We ran r2SCAN with semicore states on an O atom (bonded to 2 In and 2 Zn at 1.93 to 2.30 Å) in a-InGaZnO (In:Ga:Zn = 5:1:3) (defect-free, quenched sample 6) (remark: such values missed their lab check; a learned potential made the glass) and found that its ¹⁷O NMR quadrupolar coupling parameter C_Q is 2.65 MHz.
When an O atom (bonded to 1 Ga and 3 Zn; to 1 Ga and 2 Zn without the defect; 2.61 Å from the defect) at an O vacancy holding one H (charge -1; as H on metal; the missing O was bonded to 4 Zn; nearest metals Zn at 1.7 Å, Zn at 2.0 Å, Zn at 2.3 Å, Zn at 2.7 Å and Zn at 3.3 Å) in amorphous Ga-Zn-O with Ga:Zn = 1:2 is calculated with HSE06 on r2SCAN geometries (remark: such values missed their lab check; a learned potential made the glass; it may ionize in a larger cell; metals trap two of the electrons, and in HSE06 such forms are almost never as stable as charge +1; includes a lasting rearrangement of the glass; the sign means little, as η is near 1), the ¹⁷O NMR quadrupolar coupling parameter C_Q is 2.73 MHz.
We ran LAK on r2SCAN geometries on an O atom (bonded to 2 In and 2 Zn; 2.80 Å from the defect) at an O vacancy (charge +2; the missing O was bonded to 2 In, 1 Ga and 1 Zn; nearest metals Ga at 2.1 Å, Zn at 2.4 Å, In at 2.4 Å, In at 2.7 Å and Ga at 3.0 Å) in amorphous In-Ga-Zn oxide (In:Ga:Zn = 2:1:2) (remark: such values missed their lab check; a learned potential made the glass; includes a lasting rearrangement of the glass) and found that its ¹⁷O NMR quadrupolar coupling parameter C_Q is -2.16 MHz.
When an O atom (bonded to 2 Ga and 1 Zn at 1.83 to 2.36 Å) in a-InGaZnO (In:Ga:Zn = 1:3:6) (defect-free, quenched sample 5) is calculated with r2SCAN with semicore states (remark: such values missed their lab check; a learned potential made the glass), the ¹⁷O NMR quadrupolar coupling parameter C_Q is 6.26 MHz.
When an O atom (bonded to 2 In and 2 Ga at 1.85 to 2.62 Å) in amorphous In-Ga oxide (In:Ga = 1:2) (defect-free, quenched sample 3) is calculated with r2SCAN with semicore states (remark: such values missed their lab check; a learned potential made the glass), the ¹⁷O NMR quadrupolar coupling parameter C_Q is 4.61 MHz.
When an O atom (bonded to 3 In and 1 Zn; 3.88 Å from the defect) at an O vacancy holding two H (charge 0; as two H on metals; the missing O was bonded to 2 In and 1 Zn; nearest metals Zn at 1.9 Å, In at 2.2 Å, In at 2.4 Å, Zn at 3.2 Å and In at 3.4 Å) in amorphous In-Zn oxide (In:Zn = 5:1) is calculated with HSE06 on r2SCAN geometries (remark: such values missed their lab check; a learned potential made the glass; the structure isn't a minimum in HSE06), the ¹⁷O NMR quadrupolar coupling parameter C_Q is 1.72 MHz.
We ran r2SCAN with semicore states on an O atom (bonded to 2 Ga and 1 Zn at 1.84 to 2.04 Å) in amorphous Ga-Zn-O with Ga:Zn = 2:1 (defect-free, quenched sample 5) (remark: such values missed their lab check; a learned potential made the glass) and found that its ¹⁷O NMR quadrupolar coupling parameter C_Q is 4.93 MHz.
When an O atom (bonded to 1 In and 2 Ga; 2.53 Å from the defect) at an O vacancy holding one H (charge -1; as H on metal; the missing O was bonded to 3 In and 1 Ga; nearest metals In at 1.6 Å, Ga at 1.7 Å, In at 2.4 Å, In at 2.4 Å and Ga at 3.6 Å) in amorphous In-Ga-O with In:Ga = 1:1 is calculated with DFT (r2SCAN) (remark: such values missed their lab check; a learned potential made the glass; metals trap two of the electrons, and in HSE06 such forms are almost never as stable as charge +1), the ¹⁷O NMR quadrupolar coupling parameter C_Q is 4.65 MHz and the quadrupole asymmetry parameter η is 0.66.
We ran DFT (r2SCAN) on an O atom (bonded to 4 In; 2.38 Å from the defect) at an O vacancy (charge +2; the missing O was bonded to 4 In; nearest metals In at 2.1 Å, In at 2.2 Å, In at 2.4 Å, In at 2.7 Å and In at 3.2 Å) in amorphous In-Ga-O with In:Ga = 2:1 (remark: such values missed their lab check; a learned potential made the glass) and found that its ¹⁷O NMR quadrupolar coupling parameter C_Q is 1.72 MHz and its quadrupole asymmetry parameter η is 0.34.
When an O atom (bonded to 1 In and 2 Ga at 1.83 to 2.19 Å) in a-InGaZnO (In:Ga:Zn = 2:3:1) (defect-free, quenched sample 8) is calculated with LAK on r2SCAN geometries (remark: such values missed their lab check; a learned potential made the glass), the ¹⁷O NMR quadrupolar coupling parameter C_Q is 4.83 MHz.
We ran LAK on r2SCAN geometries on an O atom (bonded to 2 In and 2 Zn at 1.97 to 2.24 Å) in amorphous In-Zn-O with In:Zn = 1:1 (defect-free, quenched sample 5) (remark: such values missed their lab check; a learned potential made the glass; the sign means little, as η is near 1) and found that its ¹⁷O NMR quadrupolar coupling parameter C_Q is -1.00 MHz.
When an O atom (bonded to 2 Ga and 1 Zn; 3.53 Å from the defect) at an O vacancy holding two H (charge +2; as one H on metal and a hydroxyl; the missing O was bonded to 3 Ga and 1 Zn; nearest metals Ga at 1.8 Å, Ga at 2.0 Å, Ga at 2.4 Å, Zn at 2.7 Å and Ga at 3.5 Å) in a-InGaZnO (In:Ga:Zn = 1:4:1) is calculated with LAK on r2SCAN geometries (remark: such values missed their lab check; a learned potential made the glass), the ¹⁷O NMR quadrupolar coupling parameter C_Q is 6.01 MHz.
We ran HSE06 on r2SCAN geometries on an O atom (neighbours Ga at 1.79 Å (which has 4 O), Zn at 1.90 Å (4 O), Zn at 1.90 Å (4 O); 3.62 Å from the defect) at an O vacancy holding one H (charge -1; as H on metal; the missing O was bonded to 1 In, 1 Ga and 1 Zn; nearest metals Ga at 1.8 Å, Zn at 2.5 Å, In at 2.6 Å, Zn at 3.0 Å and In at 3.5 Å) in a-InGaZnO (In:Ga:Zn = 4:2:3) (remark: such values missed their lab check; a learned potential made the glass; it may ionize in a larger cell; metals trap two of the electrons, and in HSE06 such forms are almost never as stable as charge +1) and found that its ¹⁷O NMR quadrupolar coupling parameter C_Q is 4.28 MHz and its quadrupole asymmetry parameter η is 0.44.
When an O atom (bonded to 1 In and 2 Ga; 3.39 Å from the defect) at interstitial H (charge -1; as a hydroxyl; nearest metals Zn at 2.5 Å, Zn at 2.5 Å, Ga at 2.6 Å, Ga at 2.6 Å and Ga at 2.9 Å) in a-InGaZnO (In:Ga:Zn = 1:2:1) is calculated with HSE06 on r2SCAN geometries (remark: such values missed their lab check; a learned potential made the glass; metals trap two of the electrons, and in HSE06 such forms are almost never as stable as charge +1; includes a lasting rearrangement of the glass), the ¹⁷O NMR quadrupolar coupling parameter C_Q is 5.09 MHz.
When an O atom (bonded to 3 In and 1 Ga; 3.28 Å from the defect) at an O vacancy (charge +2; the missing O was bonded to 4 In; nearest metals In at 2.3 Å, In at 2.5 Å, In at 2.5 Å, In at 3.1 Å and In at 3.6 Å) in a-InGaZnO (In:Ga:Zn = 10:1:1) is calculated with HSE06 on r2SCAN geometries (remark: such values missed their lab check; a learned potential made the glass), the ¹⁷O NMR quadrupolar coupling parameter C_Q is 3.50 MHz.
When an O atom (bonded to 4 In; 3.97 Å from the defect) at interstitial H (charge -1; as a hydroxyl; nearest metals In at 2.4 Å, In at 2.6 Å, In at 2.6 Å, In at 2.9 Å and In at 2.9 Å) in amorphous In2O3 is calculated with LAK on r2SCAN geometries (remark: such values missed their lab check; a learned potential made the glass; it may ionize in a larger cell; metals trap two of the electrons, and in HSE06 such forms are almost never as stable as charge +1; includes a lasting rearrangement of the glass; the sign means little, as η is near 1), the ¹⁷O NMR quadrupolar coupling parameter C_Q is -1.54 MHz.